Computed values

ordered MgGe₀.₅Sn₀.₂₅Si₀.₂₅N₂ [C2]
functional: PBEsol
remark: doubtful: it relaxed to a cell whose proportions differ from the given one's by over 8%
computed Eg: 2.3 eV

Mg-Au-In compound Mg₇Au₂In [I4/mmm], neutral Mg-on-Au antisite defect, 50-atom cell
functional: sX-LDA
density of electronic states g(E) within roughly 0.4 eV on either side of the Fermi level: 0.337 states/eV per atom

Ta₄Nb₃N₇ (tantalum niobium nitride) [P6̄m2], C incorporated on the N sublattice (site 4 of 4), 3.57% C
functional: HSE06
remark: doubtful
net spin magnetisation per cell: 0.000 Bohr magnetons
largest atomic spin magnetic moment: 0.000 Bohr magnetons

Ir-Rh compound Ir₄Rh [R3̄m], (101̄1) slab, 9.3 Å film
functional: mBEEF
remark: doubtful: it includes the strain energy of another functional's geometry
surface energy per unit area: 3.0 J m-2